Simulation summary

According to scalar-relativistic PBE0, a pair of neutral Cd and Bi atoms in vacuum (lowest-energy electronic solution found, vs. two non-interacting atoms) (remark: not checked against measurements) has a pair potential V(r) at r = 0.4 Å of 8712.9 eV, a pair potential V(r) at r = 0.45 Å of 6109.3 eV, a pair potential V(r) at r = 0.5 Å of 4435.6 eV, a pair potential V(r) at r = 0.6 Å of 2505.8 eV, a pair potential V(r) at r = 0.7 Å of 1457.3 eV and a pair potential V(r) at r = 0.8 Å of 873.3 eV.
At the r²SCAN level, interstitial Rb in amorphous Si3N4 (defect charge +1, ensemble average over cells) (remark: a learned potential made the glass; the guest binds to a flaw of the glass in some cells) shows a Rb Bader charge, initial configuration of migration of 0.79 e, an initial-state total magnetic moment for migration of 0 μ_B, a first-neighbor distance of Rb at the starting point of the migration path of 2.62 Å and a strain energy of the glass in the initial state of migration of 0.40 eV.
According to HSE06, a defect pair of a missing As atom and C on the As site in zinc-blende AlAs (space group F-43m, cubic) (most favourable atomic arrangement for each defect charge) (remark: not checked against measurements) has a lowest eigenvalue of the elastic dipole tensor in charge state 0 (positive for lattice expansion) of -23.1 eV, an intermediate principal elastic dipole component, charge 0 (sign convention: positive = expansive) of -22.3 eV and a largest eigenvalue of the defect force-dipole tensor at charge 0 (positive when the defect expands the lattice) of -12.7 eV.
At the r²SCAN level, NiSi2P3 (space group Imm2) (r2SCAN structure, axes a < c < b) shows a ballistic conductance per unit area across the (111) plane of 0.275 ×10¹⁵ S/m².
According to r2SCAN on HSE06 geometries, a defect pair of a substitutional C dopant and a substitutional Au dopant in diamond cubic Si (space group Fd-3m, cubic) (charge -1, spin 1, about C3v symmetry, nucleus: Au with 1 C at 2.26 Å and 3 Si at 2.46 to 2.47 Å, part of the defect and with the most spin) (remark: transition-metal guests' couplings missed their lab check; the orbital term is left out, and may be large) has a ¹⁹⁷Au isotropic hyperfine coupling constant of -45.8 MHz and a gold-197 anisotropic hf parameter b (A∥ = a + 2b) of -7.48 MHz.
At the ωB97M-V//PBE0-D3(BJ) level, the gas-phase reaction WF5(NEt2) → WF5 + NEt2 (remark: not checked against measurements; unsure, as CCSD(T) disagrees) shows a BDE at 298 K of 286.1 kJ/mol, a Δ_rG (298 K, 1 bar) of 222 kJ/mol, a Δ_rG (500 K, 1 bar) of 179 kJ/mol and a Δ_rG (700 K, 1 bar) of 137 kJ/mol.
At the r²SCAN level, As substituting for Te at the (111) coherent twin boundary in ZnTe (space group F-43m, cubic) (rotational twin, defect charge q = -1) (remark: not checked against measurements) shows a dopant segregation energy at the site closest to the fault plane, taken from the side of the polar fault with the lower dopant energy, negative values meaning segregation is favored of 0.026 eV and a minimum segregation energy over sites near the planar fault, for the side of the polar fault on which the defect has the lower energy, negative if bound to the fault of 0.001 eV.
According to LC-ωPBE-D3(BJ)/SMD//B3LYP-D4 with no outer waters, the aqueous half-reaction [MoO2Cl(OH)2]²⁻ + H2O + H⁺ + e⁻ ⇌ [MoCl(OH)5]²⁻ (remark: the same calculation in ωB97M-V/SMD missed its lab check; the method's mean absolute error on like measurements is 0.44 V) has a standard potential E° vs. SHE of -0.13 V.
According to HSE06 on r2SCAN+rVV10 geometries, layered hexagonal (held flat) Al0.75Sc0.25N with La on 12.5% of the cation sites (stress-free, one quasi-random Al30Sc12La6N48 cell) (remark: not checked against measurements) has a relative energy (wurtzite phase = 0) of 160.4 meV per formula unit.
At the HSE06 on r2SCAN geometries level, an In atom (with a share of the trapped electrons; neighbours O at 2.10, 2.21, 2.22 and 2.24 Å; nearest metal In at 2.80 Å; 4.08 Å from the defect) at interstitial H (charge -1; as a hydroxyl; nearest metals Ga at 2.4 Å, Ga at 2.5 Å, Zn at 2.5 Å, Ga at 2.6 Å and In at 2.7 Å) in a-InGaZnO4 (cooling rate 3 K/ps) (remark: such values missed their lab check, which had only other elements; a learned potential made the glass; metals trap two of the electrons, and in HSE06 such forms are almost never as stable as charge +1; includes a lasting rearrangement of the glass; the sign means little, as η is near 1) shows an indium-115 quadrupolar coupling C_Q of -256 MHz and a quadrupolar asymmetry parameter η_Q of 0.91.
At the ωB97M-V//r2SCAN+rVV10 level, SOCl2 adsorbed on hydroxylated monoclinic HfO2(-111), with 2.3 terminal OH and 2.3 bridging OH per nm² (coverage 0.76 per nm², intact) (remark: not checked against measurements; partly dissociated, with a bond stretched by over 18%; at best metastable, as a reacted form is lower in r2SCAN+rVV10) shows an E_slab+ads − E_slab − E_ads,free of -1.46 eV.
According to r²SCAN, the Ru adatom on Ru/Si-terminated Pnma Ru2Si(010) (ideal cut) (remark: this method missed its lab check on pure metals' adatoms; its lowest form is Ru on Si's site plus Si adatom; may include the magnetism of the slab's underside; uses lower magnetic states in which it wasn't relaxed; this ideal face wouldn't be stable in equilibrium) has an activation energy for migration along [100] of 0.61 eV, an activation energy for diffusion along [100] (formation + migration), stoichiometric crystal at 300 °C of 1.95 eV, a TS energy along [100] relative to the unreconstructed defect of 0.53 eV, a migration barrier across [100] of 0.97 eV, a total activation energy of diffusion (E_form + E_mig), direction perpendicular to [100], stoichiometric crystal at 300 °C of 2.31 eV and a saddle-point energy for hopping across [100], referenced to the unreconstructed defect of 0.89 eV.